organosilica glass (SiCOH) with Si:CH3 = 3:2 (model composition Si<sub>27</sub>C<sub>18</sub>O<sub>45</sub>H<sub>54</sub>), one NH3 molecule, at one cell's lowest site, centred 1.19 Å from the nearest atom of the undisturbed glass, closest contact H to H 2.44 Å
functional: rev-vdW-DF2 on r2SCAN+rVV10 geometries
remark: not checked against measurements; the glass is a bond-switching model
solution energy (relative to the free gas, negative if bound): -0.33 eV

amorphous InGaZnO<sub>4</sub> with a low mass density of 5.24 g cm⁻³, In atom (with a share of the trapped electrons; neighbours O at 2.05, 2.16 and 2.30 Å; nearest metal In at 2.76 Å; 2.13 Å from the defect) at an O vacancy (charge 0; the missing O was bonded to 2 In and 2 Zn; nearest metals In at 2.1 Å, In at 2.1 Å, Zn at 2.5 Å, Zn at 2.6 Å and Ga at 3.7 Å)
functional: r2SCAN ΔSCF
remark: not checked against measurements; a learned potential made the glass; includes a lasting rearrangement of the glass
In 3d BE shift vs. mean In BE of the defect-free film: 0.43 eV

gaseous RuF3(NH2), name: amidotrifluororuthenium
functional: ωB97M-V without VV10//ωB97X-D3(BJ)
remark: not checked against measurements; a ground state's spin is unsure
isotropic static electronic polarizability: 8.26 Å3

amorphous 5:1:6 indium-gallium-zinc oxide, O atom (bonded to 3 In and 1 Zn; 3.83 Å from the defect) at interstitial H (charge +1; as a hydroxyl; nearest metals Zn at 2.2 Å, Zn at 2.3 Å, Zn at 2.4 Å, In at 2.8 Å and In at 2.9 Å)
functional: r²SCAN
remark: not checked against measurements; a learned potential made the glass; without the cell's charged background, about 0.2 eV higher per unit of positive charge; with the core hole its sign may differ
initial-state O 1s binding energy relative to the average for oxygen in the defect-free film: 0.05 eV
defect-induced initial-state shift in the O 1s binding energy of the same atom: 0.15 eV

wurtzite zinc(II) oxide, Si<sub>Zn</sub>-Vac<sub>Zn</sub> pair, charge 0, atom: O with 3 Zn at 1.88 to 1.89 Å, 2.1 Å from the defect
functional: PBEsol ΔSCF on r2SCAN geometries
remark: such values missed their lab check
ΔE<sub>B</sub>(O 1s) relative to the perfect crystal: -1.19 eV

(B_Al, O_N) defect pair at the 180° domain wall parallel to (10-10) in hexagonal wurtzite AlN, the zigzag inversion boundary IDB*, charge +1, defect at (0.333, 0.667, 0) and (0.333, 0.667, -0.5) of the non-polar parent's cell, one defect per 93 Å² of wall, wall moving held flat
functional: PBEsol on r2SCAN+rVV10 geometries
remark: not checked against measurements; uncorrected for its images' field, which can attract the wall
E<sub>a</sub> for the wall step through the defect, easier direction: 1.983 eV
ΔE‡ of the domain-wall step through the defect, harder direction: 2.111 eV
overall energy barrier for the domain wall to pass the defect, easier direction: 2.868 eV
E<sub>a</sub> for domain-wall motion past the defect (overall, hard direction): 3.311 eV

epitaxial Os strained to the in-plane lattice of Ag(111)
functional: r2SCAN+rVV10
remark: this method missed its lab check on wetting
formation energy per atom of monolayer 1 relative to the unstrained bulk metal (negative = wetting): 2.39 eV
formation energy per atom of monolayer 2 relative to the unstrained bulk metal: -0.29 eV
formation energy per atom of monolayer 3 relative to the unstrained bulk metal: 0.15 eV
formation energy of the first monolayer per unit area, from the bulk metal and the bare substrate: 5.31 J m⁻²
first-layer binding energy per atom with respect to isolated gas-phase atoms (positive if bound): 6.18 eV
E<sub>buried</sub> − E<sub>overlayer</sub> per film atom, for the first monolayer under the top substrate layer: -0.47 eV

zinc-blende boron phosphide in No. 216
functional: PBEsol (partly with r2SCAN force constants) + Boltzmann transport (3- and 4-phonon scattering)
remark: only informally compared with measurements
isotopically pure lattice thermal conductivity at room temperature: 556 W/(m K)